Computed values

HSE06 hybrid DFT gives hexagonal NaGaAsH (P6₃mc, #186) a theoretical energy band gap of 2.24 eV.